Simulation summary

SrPdZnGa (space group R3m) by PET-OMat-S (machine-learned potential) => second-order elastic constant C44 11.34 GPa, Voigt-Reuss-Hill Poisson ratio ν_VRH 0.339, polycrystalline longitudinal sound velocity 3.499 km/s, shear sound speed (polycrystalline) 1.725 km/s, Debye temperature Θ_D from the average sound velocity 201.4 K